Calculated properties

Formula	System	Method	Result
aqueous [VO2Cl2]⁻ ion	tetrahedral geometry, singlet state	ωB97M-V/SMD//B3LYP-D4 with no outer waters	V charge in Knizia's intrinsic atomic orbital scheme 1.22 e; mean q_IAO per Cl ligand -0.49 e; average oxo ligand charge (IAO) -0.62 e
[VF3(OH)(H2O)2] in water	spin doublet, distorted octahedral coordination	ωB97M-V/SMD//B3LYP-D4 with no outer waters	V charge in Knizia's intrinsic atomic orbital scheme 1.65 e; mean q_IAO per F ligand -0.53 e; IAO partial charge of the OH ligand -0.35 e; average net charge per water ligand from IAO population analysis 0.14 e; IAO charge on the most positive H 0.440 e; unpaired spin population on the V atom 0.99
aqueous [VO2(C6H5O2)(OH)]⁻	tetrahedral, singlet, ligand bound by 1 phenolic O, protonated at phenolic O; ligand, in any protonation state: catecholate	ωB97M-V/SMD//B3LYP-D4 with no outer waters	V charge in Knizia's intrinsic atomic orbital scheme 1.42 e; intrinsic atomic orbital charge on the catecholate ligand -0.52 e; average oxo ligand charge (IAO) -0.73 e; IAO partial charge of the OH ligand -0.45 e; IAO charge on the most positive H 0.411 e
aqueous [VF5(H2O)]	octahedral, singlet	ωB97M-V/SMD//B3LYP-D4 with no outer waters	V charge in Knizia's intrinsic atomic orbital scheme 1.79 e; mean q_IAO per F ligand -0.40 e; OH2 ligand group charge from intrinsic atomic orbital analysis 0.21 e; IAO charge on the most positive H 0.450 e
aqueous [VOF4(H2O)]⁻	distorted octahedral, singlet	ωB97M-V/SMD//B3LYP-D4 with no outer waters	V charge in Knizia's intrinsic atomic orbital scheme 1.63 e; mean q_IAO per F ligand -0.56 e; IAO charge on the oxo ligand -0.43 e; OH2 ligand group charge from intrinsic atomic orbital analysis 0.06 e; IAO charge on the most positive H 0.418 e
aqueous [VO2(H2PO4)(OH)]⁻	tetrahedral, singlet, ligand bound by 1 phosphoryl O, protonated at phosphoryl O ×2; ligand, in any protonation state: phosphate	ωB97M-V/SMD//B3LYP-D4 with no outer waters	V charge in Knizia's intrinsic atomic orbital scheme 1.44 e; sum of IAO partial charges over the atoms of the H2PO4 ligand -0.65 e; average oxo ligand charge (IAO) -0.69 e; IAO partial charge of the OH ligand -0.41 e; IAO charge on the most positive H 0.440 e
[VCl2(OH)(H2O)3]⁺(aq)	geometry: octahedral, multiplicity: 2	ωB97M-V/SMD//B3LYP-D4 with no outer waters	V charge in Knizia's intrinsic atomic orbital scheme 1.40 e; mean q_IAO per Cl ligand -0.49 e; average net charge per water ligand from IAO population analysis 0.22 e; IAO partial charge of the OH ligand -0.07 e; IAO charge on the most positive H 0.464 e; unpaired spin population on the V atom 1.06
aqueous [VO2(OH)2]⁻ ion	tetrahedral geometry, singlet state	ωB97M-V/SMD//B3LYP-D4 with no outer waters	V charge in Knizia's intrinsic atomic orbital scheme 1.43 e; mean IAO charge of the hydroxo ligands -0.47 e; average oxo ligand charge (IAO) -0.75 e; IAO charge on the most positive H 0.404 e
aqueous [VF4(H2O)2]⁻ ion	octahedral coordination, spin triplet	ωB97M-V/SMD//B3LYP-D4 with no outer waters	V charge in Knizia's intrinsic atomic orbital scheme 1.54 e; mean q_IAO per F ligand -0.69 e; average net charge per water ligand from IAO population analysis 0.12 e; IAO charge on the most positive H 0.428 e; unpaired spin population on the V atom 1.90
aqueous [VO(C2H5NO2)(OH)2(H2O)2]⁺	distorted octahedral, singlet, ligand bound by 1 carboxyl O, protonated at amine N; ligand, in any protonation state: glycinate	ωB97M-V/SMD//B3LYP-D4 with no outer waters	V charge in Knizia's intrinsic atomic orbital scheme 1.49 e; intrinsic atomic orbital charge on the glycinate ligand 0.33 e; IAO charge on the oxo ligand -0.41 e; average net charge per water ligand from IAO population analysis 0.12 e; mean IAO charge of the hydroxo ligands -0.32 e; IAO charge on the most positive H 0.434 e
[VO2(C3H4O4)(H2O)3]⁺(aq)	distorted octahedral, singlet, ligand bound by 1 carboxyl O, protonated at carboxyl O ×2; ligand, in any protonation state: malonate	ωB97M-V/SMD//B3LYP-D4 with no outer waters	V charge in Knizia's intrinsic atomic orbital scheme 1.40 e; intrinsic atomic orbital charge on the malonate ligand 0.17 e; average net charge per water ligand from IAO population analysis 0.18 e; average oxo ligand charge (IAO) -0.55 e; IAO charge on the most positive H 0.448 e
[VO(H3SiO4)(OH)2] in water	tetrahedral, singlet, ligand bound by 1 O, protonated at O ×3; ligand, in any protonation state: silicate	ωB97M-V/SMD//B3LYP-D4 with no outer waters	V charge in Knizia's intrinsic atomic orbital scheme 1.52 e; sum of IAO partial charges over the atoms of the H3SiO4 ligand -0.40 e; mean IAO charge of the hydroxo ligands -0.31 e; IAO charge on the oxo ligand -0.50 e; IAO charge on the most positive H 0.431 e